{"compound": "amorphous HfO2 with 6.7 F per nm²", "system": "MoO2Cl2 adsorbed, 1.19 nm² cell", "method": "transition-state theory on rev-vdW-DF2//r2SCAN+rVV10", "remark": "not checked against measurements; includes a rearrangement of the surface; one patch of a glass that a learned potential made; the slab has a lower form", "Arrhenius activation energy E_a,des for desorption of the intact molecule, T = 250 °C [eV]": 1.02, "log10[k_des,mol (s⁻¹)] at 150 °C": 5.7, "log10[k_des,mol (s⁻¹)] at 250 °C": 8.1, "log10[k_des,mol (s⁻¹)] at 350 °C": 9.7, "log10[k_des,mol (s⁻¹)] at 450 °C": 10.8}
{"compound": "bare ruthenium(0001)", "system": "reaction NiCp2 → C10H9Ni* + H* (by C-H scission; NiCp2 = bis(cyclopentadienyl)nickel) at a full inhibitor layer of (dimethylamino)trimethylsilane (bound by SiMe3(NMe2) → SiC5H14N* + ½ H2; 1.9 per nm²), less one molecule per cell,, 1.57 nm² surface unit cell", "method": "rev-vdW-DF2//r2SCAN+rVV10", "remark": "not checked against measurements; a higher saddle may lie on the way", "transition-state level, with the zero of energy at the separated reactants [eV]": -2.34, "activation barrier from the adsorbed state [eV]": 1.19, "inhibitor-induced shift in transition-state energy (inhibited minus uninhibited surface, each at its best site) [eV]": 1.30}
{"compound": "amorphous SiO2 with 4.1 OH per nm²", "system": "reaction O-[C10H23Si]* + Ru(EtCp)2 → O-Ru(EtCp)* + [C10H23Si]EtCp (Ru(EtCp)2 = bis(ethylcyclopentadienyl)ruthenium) at a full inhibitor layer of (dimethylamino)dimethyl(octyl)silane (bound by SiMe2(nOct)(NMe2) + H* → SiC10H23* + C2H7N; 2.8 per nm²), 1.45 nm² cell", "method": "ωB97M-V//r2SCAN+rVV10", "remark": "not checked against measurements; a structure isn't fully relaxed; from a constrained structure, not a true saddle; one patch of a glass that a learned potential made; the slab has a lower form", "transition-state level, with the zero of energy at the separated reactants [eV]": 4.31, "activation barrier from the adsorbed state [eV]": 5.57}
{"compound": "amorphous Al2O3 with 7.2 OH per 100 Å² of surface", "system": "bis(acetylacetonato)dioxomolybdenum adsorbed on a full inhibitor layer of acetylacetone (enol) (bound by Hacac + OH* → C5H7O2* + H2O; 3.6 per nm²), less one molecule per cell,, 1.11 nm² surface unit cell", "method": "optB88-vdW//r2SCAN+rVV10", "remark": "not checked against measurements; crowded by its periodic images; one patch of a glass that a learned potential made; the slab has a lower form", "molecular adsorption energy (negative if bound) [eV]": -1.39}
{"compound": "amorphous TiO2 with 4.1 OH per nm², carrying the product of O-H* + Ru(chd)(CO)3 → O-Ru(CO)3(chd·H)*", "system": "reaction Ru(CO)3(chd·H)* + H2 → RuH(CO)3* + chd·H2, 1.46 nm² cell, gas at 10 Pa", "method": "transition-state theory on r2SCAN+rVV10", "remark": "not checked against measurements; one patch of a glass that a learned potential made", "log10 of the net turnover frequency in s⁻¹ at 150 °C, neglecting competing reactions": -8.5, "log10 of the net turnover frequency in s⁻¹ at 250 °C, neglecting competing reactions": -6.2, "log10 of the net turnover frequency in s⁻¹ at 350 °C, neglecting competing reactions": -4.7, "log10 of the net turnover frequency in s⁻¹ at 450 °C, neglecting competing reactions": -3.6}
{"compound": "OH-terminated disordered RuO2 layer on Ru(0001) at 3.8 OH/nm², modelling native ruthenium oxide", "system": "reaction O-H* + Hf(NMe2)4 → O-Hf(NMe2)3* + HNMe2 (Hf(NMe2)4 = tetrakis(dimethylamido)hafnium) at a full inhibitor layer of bis(dimethylamino)dimethylsilane (bound by SiMe2(NMe2)2 + H* → SiC4H12N* + C2H7N; 1.9 per nm²), 1.57 nm² surface unit cell", "method": "rev-vdW-DF2//r2SCAN+rVV10", "remark": "not checked against measurements; its electronic state is in doubt; one patch of a glass that a learned potential made; the top may be a constrained point on the way into the layer", "transition-state level, with the zero of energy at the separated reactants [eV]": 0.23, "inhibitor-induced shift in transition-state energy (inhibited minus uninhibited surface, each at its best site) [eV]": 3.02}
{"compound": "bare TiN(100)", "system": "reaction [C8H18O3P]* + Ru(tmm)(CO)3 → [C8H18O3P]Ru(tmm)(CO)2* + CO (Ru(tmm)(CO)3 = tricarbonyl(trimethylenemethane)ruthenium) at a full inhibitor layer of octylphosphonic acid (bound by OctPO3H2 → PC8H18O3* + ½ H2; 5.0 per nm²), less one molecule per cell,, 1.78 nm² cell, gas at 10 Pa", "method": "transition-state theory on r2SCAN+rVV10", "remark": "not checked against measurements; from a constrained structure, not a true saddle; its electronic state is in doubt; the final products' energy is unknown; with estimated vibrations", "log10 of the net turnover frequency in s⁻¹ at 150 °C, neglecting competing reactions": -41.8, "log10 of the net turnover frequency in s⁻¹ at 250 °C, neglecting competing reactions": -34.3, "log10 of the net turnover frequency in s⁻¹ at 350 °C, neglecting competing reactions": -29.2}
{"compound": "bare copper(111)", "system": "reaction Hf(NMe2)4 → C8H23HfN4* + H* (by C-H scission; Hf(NMe2)4 = tetrakis(dimethylamido)hafnium) at a full inhibitor layer of octylphosphonic acid (bound by OctPO3H2 → PC8H18O3* + ½ H2; 5.4 per nm²), less one molecule per cell,, 10 Pa gas pressure, 1.48 nm² cell", "method": "transition-state theory on r2SCAN+rVV10", "remark": "not checked against measurements; from a constrained structure, not a true saddle; the final products' energy is unknown; the inhibitors move aside, over an unknown barrier; the reference layer relaxed to a lower form; with estimated vibrations", "log10 of the net turnover frequency in s⁻¹ at 150 °C, neglecting competing reactions": -54.4, "log10 of the net turnover frequency in s⁻¹ at 250 °C, neglecting competing reactions": -45.0, "log10 of the net turnover frequency in s⁻¹ at 350 °C, neglecting competing reactions": -38.6}